Computed values

Crystal & Symmetry & Case & Method & Remark & Result \\
\hline
monoclinic HfO$_{2}$ & P2$_{1}$/c, #14 & complex formed by a carbon atom occupying an oxygen lattice site and a silicon atom occupying a hafnium lattice site (C$_{\mathrm{O}}$–Si$_{\mathrm{Hf}}$), charge +1, spin 1/2, on the O site with 4 Hf at a mean 2.20 Å, about C1 symmetry, nucleus: O with 3 Hf at 2.06 to 2.16 Å, 2.85 Å from the atom with the most spin & r²SCAN on HSE06 geometries & this charge is never the stable one; in a test radical the isotropic part was over 25% off the all-electron value & isotropic ¹⁷O hyperfine coupling a -6.28 MHz; axial ¹⁷O hyperfine coupling b (A∥ = a + 2b) -1.72 MHz \\
the gas-phase dissociative ionization e⁻ + ZrEtCl3 → ZrCl3⁺ + C2H5 + 2 e⁻ & - & - & CCSD(T)//ωB97X-D3(BJ) & not checked against measurements & thermochemical threshold energy at 0 K 10.73 eV \\
Al$_{2}$O$_{3}$ & - & O PKA, corundum lattice, primary knock-on atom with 4 bonds to Al, 190-atom simulation cell at 0 K, initial velocity along [-0.2 -0.8 1 -0.17], 61° off the direction of a bond partner, impact parameter 0.9 Å for the Al atom 3.1 Å ahead, one run at a recoil energy of 24.8 eV & r²SCAN & not checked against measurements & potential energy over the perfect crystal's (at the trajectory's highest frame) 19.97 eV \\
TaSi$_{2}$ & P6$_{2}$22, #180 & molybdenum atom occupying a silicon lattice site (Mo$_{\mathrm{Si}}$) & r²SCAN & not checked against measurements & solution energy (against bulk Mo and bulk Si) 2.35 eV \\
Si & - & substitutional palladium impurity (Pd$_{\mathrm{Si}}$), charge -1, spin 1/2, about C1 symmetry, nucleus: Si with 3 Si at 2.34 to 2.37 Å and 1 Pd at 2.35 Å, 2.35 Å from the atom with the most spin & r²SCAN on HSE06 geometries & not the lowest state that a search found; the ground state is unsure & net spin on the atom (in its Voronoi cell) 0.175 electrons \\
amorphous In-Ga-Zn-O (In:Ga:Zn = 1:4:1) & - & O atom (bonded to 1 In and 2 Ga; 3.27 Å from the defect) at an O vacancy (charge +2; the missing O was bonded to 1 In and 2 Ga; nearest metals Ga at 2.4 Å, In at 2.5 Å, Ga at 2.9 Å, Ga at 2.9 Å and Ga at 3.3 Å) & r²SCAN & not checked against measurements; a learned potential made the glass; without the cell's charged background, about 0.2 eV higher per unit of positive charge; with the core hole its sign may differ & initial-state O 1s binding-energy shift (relative to its element's mean in the defect-free film) 0.25 eV; initial-state O 1s binding-energy shift (relative to the same atom without the defect) 0.25 eV \\
aluminum–ruthenium neutral-atom pair in isolation & - & lowest-lying state found, classical elastic scattering, repulsive part of the interaction, vs. relative kinetic energy & scalar-relativistic LDA & not checked against measurements & momentum-transfer cross section (at 100 eV) 3.53 Å²; momentum-transfer cross section (at 300 eV) 2.15 Å²; momentum-transfer cross section (at 1000 eV) 1.07 Å²; momentum-transfer cross section (at 3000 eV) 0.512 Å² \\
β-Si$_{3}$N$_{4}$(0001) with a mixed termination of 6.0 NH$_{2}$ nm⁻² and 6.0 NH nm⁻² & - & etch step (*N)2(*NH)SiF + HF(g) → (*N)2SiF2···*NH2 (HF adding across the Si-N back bond (to *NH); biaxially strained by +2%), computational cell spanning 1.56 nm² in the surface plane & r²SCAN+rVV10 & - & zero-point correction to the activation barrier (from the adsorbed state) 0.03 eV; zero-point correction to the transition-state energy (relative to the separated reactants) 0.10 eV; zero-point correction to the adsorption energy before reaction 0.07 eV; zero-point correction to the reaction energy (from the separated reactants to the product) 0.14 eV \\